DFT results

Formula; Symmetry; System; Theory; Remark; Result
Sr2ZrAlO6; Fm-3m, #225; vanadium on the Zr site, 1 out of 4; r2SCAN; -; electronic DOS in a window of about ±0.4 eV centered on the Fermi energy 0.398 states/eV per atom
Ti4C3O; R-3m, #166; neutral N_{i}, 32-atom simulation cell; mBEEF; -; electronic DOS in a window of about ±0.4 eV centered on the Fermi energy 0.317 states/eV per atom
MgRuIn2; Cmcm, #63; Os_{Ru}, 1 out of 6; r²SCAN+rVV10; -; electronic DOS in a window of about ±0.4 eV centered on the Fermi energy 0.380 states/eV per atom
ScZr2Al; P4/mmm, #123; -; vdW-DF3-opt2; -; electronic DOS in a window of about ±0.4 eV centered on the Fermi energy 0.988 states/eV per atom
RhZn2Al6; P31m, #157; -; r²SCAN+D3(BJ); -; electronic DOS in a window of about ±0.4 eV centered on the Fermi energy 0.327 states/eV per atom
Hf6CN5; P2/m, #10; neutral C_{N} (site 3 of 3), 24-atom simulation cell; PBEsol; -; electronic DOS in a window of about ±0.4 eV centered on the Fermi energy 0.228 states/eV per atom
Sn2S3Te; Pm, #6; Bi_{Sn} (site 2 of 4), 1 out of 8; optB88-vdW; -; electronic DOS in a window of about ±0.4 eV centered on the Fermi energy 0.222 states/eV per atom
corundum-type Ti2O3; R-3c, #167; -; LDA; -; electronic DOS in a window of about ±0.4 eV centered on the Fermi energy 0.591 states/eV per atom
Ta4Nb3V; P4/mmm, #123; Mo_{Nb} (14-fold site), 1 out of 12; HSE06; -; electronic DOS in a window of about ±0.4 eV centered on the Fermi energy 1.128 states/eV per atom
Au4In7Bi; P-43m; neutral Au interstitial, 24-atom cell; WC; -; electronic DOS in a window of about ±0.4 eV centered on the Fermi energy 0.357 states/eV per atom
Mg3Si2; P4/mbm; -; r²SCAN+SOC; -; electronic DOS in a window of about ±0.4 eV centered on the Fermi energy 0.265 states/eV per atom
Ta2NbMoB4; Amm2, #38; neutral V_{B} (site 3 of 3), 24-atom simulation cell; PBEsol; -; electronic DOS in a window of about ±0.4 eV centered on the Fermi energy 0.276 states/eV per atom
HfSeTe; C2/m, #12; -; r²SCAN+D3(BJ); doubtful: the average over energy may be far from the value at the Fermi level itself, and can even change the other way; electronic DOS in a window of about ±0.4 eV centered on the Fermi energy 0.104 states/eV per atom
Au2Ag; I41/amd; -; r2SCAN; -; electronic DOS in a window of about ±0.4 eV centered on the Fermi energy 0.289 states/eV per atom
Hf2TaSSe5; -; neutral S_{Se} (site 2 of 5) in a sheet, 27-atom simulation cell; r2SCAN; doubtful; electronic DOS in a window of about ±0.4 eV centered on the Fermi energy 0.367 states/eV per atom
RuIrO4; I4_1md, #109; -; PBEsol; -; "electronic DOS in a window of about ±0.4 eV centered on the Fermi energy 0.483 states/eV per atom; shear modulus (VRH average) 103.8 GPa; Hill Young's modulus EH 278.5 GPa; stiffness matrix element C11 534.9 GPa; stiffness matrix element C12 70.21 GPa; stiffness matrix element C13 212.6 GPa"
Ti3Pd; Pm-3n, #223; Hg_{Pd}, 1 out of 8; r2SCAN; -; electronic DOS in a window of about ±0.4 eV centered on the Fermi energy 1.209 states/eV per atom
NbSi4C5; I-4m2, #119; -; r²SCAN+SOC; -; electronic DOS in a window of about ±0.4 eV centered on the Fermi energy 0.289 states/eV per atom
KPrS2; R-3m; -; r2SCAN; -; "electronic DOS in a window of about ±0.4 eV centered on the Fermi energy 0.659 states/eV per atom; spin polarization near the Fermi level 100 %; largest atomic spin magnetic moment 1.902 μ_B"
La5Ga4Al; P4/mmm, #123; -; r²SCAN+D4+SOC; -; electronic DOS in a window of about ±0.4 eV centered on the Fermi energy 0.542 states/eV per atom
Hf3Rh2In3; P-62m; -; AM05; -; electronic DOS in a window of about ±0.4 eV centered on the Fermi energy 0.494 states/eV per atom
Y8C4Bi; C2/m, #12; neutral V_{Y} (site 2 of 4), 26-atom simulation cell; HSE06; -; electronic DOS in a window of about ±0.4 eV centered on the Fermi energy 0.459 states/eV per atom
LiBa5Nb4O15; R-3m, #166; -; HSE06; -; electronic DOS in a window of about ±0.4 eV centered on the Fermi energy 0.140 states/eV per atom
Ta3Si5C8; Pm, #6; neutral V_{C} (site 8 of 8), 32-atom simulation cell; HSE06; -; electronic DOS in a window of about ±0.4 eV centered on the Fermi energy 0.277 states/eV per atom
CdSb2; P-3m1, #164; -; r²SCAN+rVV10; -; electronic DOS in a window of about ±0.4 eV centered on the Fermi energy 0.426 states/eV per atom
Sc4PAsBiSb; Imma, #74; -; LDA; -; electronic DOS in a window of about ±0.4 eV centered on the Fermi energy 0.253 states/eV per atom
Y2ScGa9; P4/mmm; -; EV93; -; electronic DOS in a window of about ±0.4 eV centered on the Fermi energy 0.383 states/eV per atom
Na6CdGe2; C2/m, #12; neutral V_{Cd}, 36-atom simulation cell; r2SCAN; -; electronic DOS in a window of about ±0.4 eV centered on the Fermi energy 0.334 states/eV per atom
Y2AuAg3; P4mm, #99; Sr_{Y} (next to 6 Ag and 4 Au), 1 out of 8; HISS; -; electronic DOS in a window of about ±0.4 eV centered on the Fermi energy 0.298 states/eV per atom
Ta2Ru5Al3; P-1, #2; -; r²SCAN+D3(BJ); -; electronic DOS in a window of about ±0.4 eV centered on the Fermi energy 0.370 states/eV per atom
Ta7V6; R-3m, #166; -; r2SCAN; -; electronic DOS in a window of about ±0.4 eV centered on the Fermi energy 0.966 states/eV per atom
BaZn3P3; Pm-3n, #223; -; BEEF-vdW; -; electronic DOS in a window of about ±0.4 eV centered on the Fermi energy 0.182 states/eV per atom